We ran BEEF-vdW on a Pb dopant on a Si site (site 1 of 3) in Y<sub>2</sub>PtNi<sub>3</sub>Si<sub>4</sub> (P-4m2) (1 out of 16) and found that its density of states within about 0.4 eV of the Fermi energy is 0.488 states/eV per atom.